First-principles data

compound; space group; case; theory; remark; result
SnSSe; P63mc; biaxial ε_∥ = +0.75%, (0001) plane; PBE+D3(BJ); -; "a-axis lattice constant 3.779 Å; c lattice constant 11.85 Å; volumetric mass density 5.208 g/cm^3; average nearest-neighbor distance 2.651 Å; shortest S–X distance (X in the first shell) 2.624 Å; maximum first-shell S–neighbour separation r_max 2.624 Å"
GeScSbTe4; R3m; under biaxial strain of +1.6% in the (0001) plane, other dimensions fixed; rev-vdW-DF2; -; "average nearest-neighbor distance 2.932 Å; shortest Te–X distance (X in the first shell) 2.856 Å; maximum first-shell Te–neighbour separation r_max 3.316 Å"
magnesium zinc oxide MgZn3O4; Cc; biaxial ε_∥ = -3%, (001) plane; DFT-r2SCAN; -; CBM effective mass 0.25 mₑ
zirconium hafnium oxide Zr3HfO8; P-4m2; biaxial ε_∥ = -1%, (001) plane; DFT-PBEsol; doubtful; hole effective mass (harmonic mean over directions) 1.186 mₑ